monoclinic Al2FeCa2Si3O13 [P2_1/m] | r²SCAN+U shifted to the HSE06 gap | zero-frequency electronic refractive index: 1.80 | high-frequency relative permittivity: 3.23 | index of refraction at 589 nm: 1.89 | birefringence Δn at long wavelengths: 0.067 | Δn(589 nm): 0.150 | direct optical absorption onset E_onset at 1 μm⁻¹: 1.94 eV
monoclinic Co5Ba5O13F [Cc] | r²SCAN+U shifted to the HSE06 gap | zero-frequency electronic refractive index: 2.25 | high-frequency relative permittivity: 5.08 | index of refraction at 589 nm: 2.48 | birefringence Δn at long wavelengths: 0.106 | Δn(589 nm): 0.161 | direct optical absorption onset E_onset at 1 μm⁻¹: 2.30 eV
monoclinic PaI3Br [C2/m] | r²SCAN+rVV10 shifted to the HSE06 gap | zero-frequency electronic refractive index: 1.98 | high-frequency relative permittivity: 3.93 | index of refraction at 589 nm: 2.04 | birefringence Δn at long wavelengths: 0.206 | Δn(589 nm): 0.238 | Abbe value: 22
tetragonal BiCa2BaAs [P4mm] | r²SCAN shifted to the HSE06 gap + spin-orbit coupling | zero-frequency electronic refractive index: 2.73 | high-frequency relative permittivity: 7.46 | index of refraction at 589 nm: 3.69 | birefringence Δn at long wavelengths: 0.075 | Δn(589 nm): 0.426 | direct optical absorption onset E_onset at 1 μm⁻¹: 1.59 eV
Ba2CdO2I2 [C2/m] | r²SCAN+rVV10 shifted to the HSE06 gap | zero-frequency electronic refractive index: 2.03 | high-frequency relative permittivity: 4.11 | index of refraction at 589 nm: 2.08 | birefringence Δn at long wavelengths: 0.062 | Δn(589 nm): 0.073 | Abbe value: 25
hexagonal InCa3N3 [P6_3/m] | r²SCAN shifted to the HSE06 gap | zero-frequency electronic refractive index: 2.51 | high-frequency relative permittivity: 6.32 | index of refraction at 589 nm: 2.97 | birefringence Δn at long wavelengths: 0.360 | Δn(589 nm): 0.599 | direct optical absorption onset E_onset at 1 μm⁻¹: 1.94 eV
trigonal Cu2YGdO4 [P-3m1] | r²SCAN shifted to the HSE06 gap | zero-frequency electronic refractive index: 2.08 | high-frequency relative permittivity: 4.31 | index of refraction at 589 nm: 2.16 | birefringence Δn at long wavelengths: 0.137 | Δn(589 nm): 0.177 | Abbe value: 16
triclinic VCl3 [P-1] | r²SCAN+U+rVV10 shifted to the HSE06 gap | zero-frequency electronic refractive index: 1.96 | high-frequency relative permittivity: 3.84 | index of refraction at 589 nm: 2.03 | birefringence Δn at long wavelengths: 0.157 | Δn(589 nm): 0.212 | Abbe value: 14
monoclinic RbLiSO3·2H2O [Cm] | r²SCAN shifted to the HSE06 gap | zero-frequency electronic refractive index: 1.54 | high-frequency relative permittivity: 2.38 | index of refraction at 589 nm: 1.56 | birefringence Δn at long wavelengths: 0.034 | Δn(589 nm): 0.036 | Abbe value: 57
Bi2Fe2Al2O9 [Pbam] | r²SCAN+U shifted to the HSE06 gap | zero-frequency electronic refractive index: 2.08 | high-frequency relative permittivity: 4.32 | index of refraction at 589 nm: 2.15 | birefringence Δn at long wavelengths: 0.091 | Δn(589 nm): 0.102 | Abbe value: 22
monoclinic C6H12ClCuNO5 [Cc] | r²SCAN+rVV10 shifted to the HSE06 gap | zero-frequency electronic refractive index: 1.64 | high-frequency relative permittivity: 2.69 | index of refraction at 589 nm: 1.66 | birefringence Δn at long wavelengths: 0.039 | Δn(589 nm): 0.044 | Abbe value: 46
K6Si2OS6 [P21/c] | r²SCAN+rVV10 shifted to the HSE06 gap | zero-frequency electronic refractive index: 1.84 | high-frequency relative permittivity: 3.39 | index of refraction at 589 nm: 1.89 | birefringence Δn at long wavelengths: 0.106 | Δn(589 nm): 0.121 | Abbe value: 26
TlAgSO4 [P63] | r²SCAN shifted to the HSE06 gap | zero-frequency electronic refractive index: 1.77 | high-frequency relative permittivity: 3.15 | index of refraction at 589 nm: 1.80 | birefringence Δn at long wavelengths: 0.003 | Δn(589 nm): 0.004 | Abbe value: 40
orthorhombic Na2SiP2 [Ibam] | r²SCAN shifted to the HSE06 gap | zero-frequency electronic refractive index: 2.50 | high-frequency relative permittivity: 6.26 | index of refraction at 589 nm: 2.76 | birefringence Δn at long wavelengths: 0.320 | Δn(589 nm): 0.364 | direct optical absorption onset E_onset at 1 μm⁻¹: 2.41 eV
BiScO3 [Pnma] | r²SCAN shifted to the HSE06 gap | zero-frequency electronic refractive index: 2.26 | high-frequency relative permittivity: 5.10 | index of refraction at 589 nm: 2.33 | birefringence Δn at long wavelengths: 0.059 | Δn(589 nm): 0.070 | Abbe value: 23
trigonal IrSeCl [P3m1] | r²SCAN+rVV10 shifted to the HSE06 gap | zero-frequency electronic refractive index: 2.85 | high-frequency relative permittivity: 8.10 | index of refraction at 589 nm: 3.15 | birefringence Δn at long wavelengths: 0.511 | Δn(589 nm): 0.627 | direct optical absorption onset E_onset at 1 μm⁻¹: 2.64 eV
TlPu(AsO4)2 [C2/m] | r²SCAN shifted to the HSE06 gap | zero-frequency electronic refractive index: 1.98 | high-frequency relative permittivity: 3.93 | index of refraction at 589 nm: 2.16 | birefringence Δn at long wavelengths: 0.096 | Δn(589 nm): 0.269 | direct optical absorption onset E_onset at 1 μm⁻¹: 2.04 eV
monoclinic AcAsO3 [P2_1/m] | r²SCAN shifted to the HSE06 gap | zero-frequency electronic refractive index: 2.02 | high-frequency relative permittivity: 4.09 | index of refraction at 589 nm: 2.07 | birefringence Δn at long wavelengths: 0.056 | Δn(589 nm): 0.062 | Abbe value: 33
orthorhombic C4H6N2OS [P2_12_12_1] | r²SCAN+rVV10 shifted to the HSE06 gap | zero-frequency electronic refractive index: 1.73 | high-frequency relative permittivity: 3.01 | index of refraction at 589 nm: 1.77 | birefringence Δn at long wavelengths: 0.043 | Δn(589 nm): 0.045 | Abbe value: 32
Li4CoIrO6 [C2] | r²SCAN+U shifted to the HSE06 gap | zero-frequency electronic refractive index: 2.40 | high-frequency relative permittivity: 5.77 | index of refraction at 589 nm: 2.55 | birefringence Δn at long wavelengths: 0.321 | Δn(589 nm): 0.763 | direct optical absorption onset E_onset at 1 μm⁻¹: 1.57 eV
trigonal InBiCaBr6 [P-31c] | r²SCAN shifted to the HSE06 gap + spin-orbit coupling | zero-frequency electronic refractive index: 2.17 | high-frequency relative permittivity: 4.70 | index of refraction at 589 nm: 2.54 | birefringence Δn at long wavelengths: 0.000 | Δn(589 nm): 0.004 | direct optical absorption onset E_onset at 1 μm⁻¹: 2.04 eV
monoclinic ordered Sr3Sb1.5As0.5 [P2_1/c] | r²SCAN+rVV10 shifted to the HSE06 gap | zero-frequency electronic refractive index: 2.79 | high-frequency relative permittivity: 7.76 | index of refraction at 589 nm: 3.70 | birefringence Δn at long wavelengths: 0.066 | Δn(589 nm): 0.387 | direct optical absorption onset E_onset at 1 μm⁻¹: 1.56 eV
monoclinic MoHg3Te2F6 [C2/m] | r²SCAN+U+rVV10 shifted to the HSE06 gap | zero-frequency electronic refractive index: 2.40 | high-frequency relative permittivity: 5.77 | index of refraction at 589 nm: 2.63 | birefringence Δn at long wavelengths: 0.243 | Δn(589 nm): 0.312 | direct optical absorption onset E_onset at 1 μm⁻¹: 2.53 eV
rhombohedral AcRhB2O6 [R-3] | r²SCAN shifted to the HSE06 gap | zero-frequency electronic refractive index: 1.95 | high-frequency relative permittivity: 3.81 | index of refraction at 589 nm: 2.00 | birefringence Δn at long wavelengths: 0.131 | Δn(589 nm): 0.153 | Abbe value: 28